Calculated properties

formula & symmetry & theory & result \\
\hline
Sc$_{3}$Ni$_{4}$Pd$_{8}$In & I4/mmm & r²SCAN & computed E$_{gap}$ 0.00 eV \\
Ca$_{2}$MgO$_{3}$ & P2$_{1}$/m & r²SCAN & ΔH$_{f}$ -3.05 eV/atom \\